Computed values

r²SCAN predicts that an O atom (bonded to 1 In, 2 Ga and 1 Zn; 2.98 Å from the defect) at interstitial H (charge -1; as a hydroxyl; nearest metals Ga at 2.3 Å, Ga at 2.6 Å, In at 2.9 Å, Ga at 2.9 Å and Zn at 3.0 Å) in amorphous InGaZnO₄ cooled from the melt at 270 K/ps (remark: such values missed their lab check; a learned potential made the glass; metals trap two of the electrons, and in HSE06 such forms are almost never as stable as charge +1; includes a lasting rearrangement of the glass) has a quadrupole coupling C_Q of ¹⁷O of 2.40 MHz and a field-gradient asymmetry η of 0.57. LAK on r2SCAN geometries predicts that an O atom (bonded to 2 In and 3 Zn; 3.75 Å from the defect) at interstitial H (charge -1; as a hydroxyl; nearest metals Zn at 2.1 Å, In at 2.4 Å, Zn at 2.5 Å, Zn at 2.6 Å and Zn at 2.9 Å) in amorphous In-Ga-Zn oxide (In:Ga:Zn = 5:1:6) (remark: such values missed their lab check; a learned potential made the glass; the structure isn't a minimum in HSE06; it may ionize in a larger cell; metals trap two of the electrons, and in HSE06 such forms are almost never as stable as charge +1; includes a lasting rearrangement of the glass) has a quadrupole coupling C_Q of ¹⁷O of -1.12 MHz. r²SCAN gives an O atom (bonded to 1 In, 1 Ga and 1 Zn; 2.78 Å from the defect) at interstitial H (charge -1; as a hydroxyl; nearest metals Zn at 2.3 Å, Ga at 2.3 Å, Zn at 2.6 Å, Zn at 2.7 Å and In at 2.7 Å) in amorphous indium gallium zinc oxide with an atomic ratio of In:Ga:Zn = 4:2:3 (remark: such values missed their lab check; a learned potential made the glass; metals trap two of the electrons, and in HSE06 such forms are almost never as stable as charge +1) a quadrupole coupling C_Q of ¹⁷O of 4.83 MHz and a field-gradient asymmetry η of 0.24. r²SCAN gives an O atom (bonded to 1 In, 1 Ga and 2 Zn; 3.54 Å from the defect) at an O vacancy holding one H (charge +1; as H on metal; the missing O was bonded to 2 In and 2 Zn; nearest metals Zn at 1.9 Å, In at 2.1 Å, In at 2.5 Å, Zn at 3.0 Å and Ga at 3.4 Å) in amorphous indium gallium zinc oxide with an atomic ratio of In:Ga:Zn = 1:1:2 (remark: such values missed their lab check; a learned potential made the glass; the sign means little, as η is near 1) a quadrupole coupling C_Q of ¹⁷O of -3.43 MHz and a field-gradient asymmetry η of 0.98.